B2 AgSc in Pm$\bar{3}$m, No. 221, (001)-plane biaxial strain: +0.5% by PBEsol (remark: without LO-TO splitting) → highest optical phonon frequency at Γ 167 1/cm
B1 yttrium monoarsenide by PBEsol (remark: without LO-TO splitting) → highest optical phonon frequency at Γ 190 1/cm